DFT results

Calculations on interstitial boron (B(i)) in trigonal ditantalum nitride in P-31m (ground-state site, B displaces host N from its site, 6-fold Ta coordination, ejected N off the lattice, B supplied by B2H6, H2 released) with r²SCAN (remark: not checked against measurements; the lowest interstitial has a host atom off its site, which may take a high barrier to reach; in the undisturbed crystal it would dissolve less, bind to vacancies more strongly and perhaps move faster) yield an energy of solution ΔE_sol (ZPE not included) of 0.23 eV and a solution energy E_sol including zero-point energy of -0.07 eV.
With r²SCAN, we obtain for vacancy-mediated silver diffusion on the zirconium sublattice in B1 zirconium nitride (path: the lowest for long-range travel) (remark: not checked against measurements) a migration barrier of 3.33 eV.
With r2SCAN on HSE06 geometries, we obtain for interstitial platinum (Pt(i)) in corundum (alumina) (charge -1, spin 1/2, about C1 symmetry, nucleus: O with 3 Al at 1.77 to 1.95 Å, 2.68 Å from the atom with the most spin) (remark: this charge is never the stable one; in a test radical the isotropic part was over 25% off the all-electron value) an a_iso(¹⁷O) of -33.7 MHz and an anisotropic part b of the ¹⁷O hyperfine interaction (A∥ = a_iso + 2b) of -2.76 MHz.
With HSE06-D3(BJ)//r2SCAN+rVV10 with a ωB97M-V cluster correction, we obtain for the etch step (*O)3Si(OCH3) + HF(g) + NH3(g) → (*O)3SiF + CH3OH(g) + NH3(g) (HF replacing OCH3, with NH3 as the proton's relay) on α-cristobalite SiO2(101) with 4.9 OCH3 per nm² (1.63 nm² cell) (remark: r2SCAN+rVV10 missed its lab check on barriers; the saddle covers only part of the step) an energy barrier from the adsorbed reactants to the transition state of 0.52 eV, a transition-state energy relative to the separated reactants of -0.46 eV, an Ea,rev (from adsorbed products) of 0.51 eV and an overall reaction barrier, taken as the greatest climb from any state to a later one on the energy profile including desorption of 0.75 eV.